DFT-r2SCAN predicts that rhombohedral BZr₂ (#160) has a nearest-neighbour spacing d(B–B) of 1.85 angstrom, a shortest Zr–B bond length of 2.53 angstrom and a nearest-neighbour spacing d(Zr–Zr) of 3.14 angstrom.

DFT-r2SCAN gives cubic AlF₆Fr₃ (#225) a shortest Al–F bond length of 1.82 angstrom and a shortest Fr–F bond length of 2.90 angstrom.

DFT-r2SCAN predicts that Zr2Ti3Ru (R-3m) has a shortest Ti–Ru bond length of 2.56 angstrom and a nearest-neighbour spacing d(Zr–Zr) of 2.94 angstrom.

DFT-r2SCAN predicts that hexagonal Ga₃InZn₃ (#194) has a shortest Zn–Ga bond length of 2.59 angstrom and a shortest Zn–In bond length of 2.89 angstrom.

r2SCAN+rVV10 gives monoclinic Ag₂In₂STe₃ (#5) a shortest Ag–S bond length of 2.52 angstrom, a shortest In–S bond length of 2.52 angstrom, a shortest Ag–Te bond length of 2.77 angstrom and a shortest In–Te bond length of 2.78 angstrom.

DFT-r2SCAN gives hexagonal Fe₃Nb₂Rh (#194) a nearest-neighbour spacing d(Fe–Fe) of 2.36 angstrom, a shortest Fe–Rh bond length of 2.51 angstrom and a shortest Nb–Fe bond length of 2.85 angstrom.

DFT-r2SCAN gives orthorhombic CrN₃Na₃ (#36) a shortest Cr–N bond length of 1.68 angstrom and a shortest Na–N bond length of 2.38 angstrom.

DFT-r2SCAN predicts that monoclinic La₃NiPd (#11) has a nearest-neighbour spacing d(Ni–Ni) of 2.50 angstrom, a shortest La–Ni bond length of 2.78 angstrom and a shortest La–Pd bond length of 2.98 angstrom.

r2SCAN+rVV10 gives tetragonal Sb₂Zn (#96) a shortest Zn–Sb bond length of 2.62 angstrom.

DFT-r2SCAN predicts that La2OS2 (P21/c) has a shortest La–O bond length of 2.38 angstrom and a shortest La–S bond length of 2.92 angstrom.

DFT-r2SCAN gives τ-B₆Ni₂₃ a shortest Ni–B bond length of 2.05 angstrom and a nearest-neighbour spacing d(Ni–Ni) of 2.36 angstrom.

DFT-r2SCAN gives monoclinic CaSn₂Zn₂ (#12) a nearest-neighbour spacing d(Zn–Zn) of 2.53 angstrom, a shortest Zn–Sn bond length of 2.69 angstrom and a shortest Ca–Sn bond length of 3.29 angstrom.

DFT-r2SCAN predicts that PdPtAuZn (P4mm) has a shortest Pd–Zn bond length of 2.60 angstrom, a shortest Pt–Zn bond length of 2.60 angstrom and a shortest Pd–Au bond length of 2.84 angstrom.

DFT-r2SCAN gives NaPbPdF6 (P42nm) a shortest Pd–F bond length of 1.94 angstrom, a shortest Na–F bond length of 2.28 angstrom and a shortest Pb–F bond length of 2.37 angstrom.

DFT-r2SCAN predicts that Sc2ZrS (R3m) has a shortest Sc–S bond length of 2.56 angstrom and a shortest Sc–Zr bond length of 3.21 angstrom.

DFT-r2SCAN predicts that Ti6C3ON2 (C2/m) has a shortest Ti–C bond length of 2.08 angstrom, a shortest Ti–N bond length of 2.14 angstrom and a shortest Ti–O bond length of 2.21 angstrom.